Computed values

Formula & Space group & Functional & Calculated smallest valence-to-conduction band gap at the same k-point [eV] & Directionally averaged hole effective mass (harmonic mean) [m_0] \\
\hline
Mg2CdSeTe2 & C222 & HSE06 & 1.595 & 0.425 \\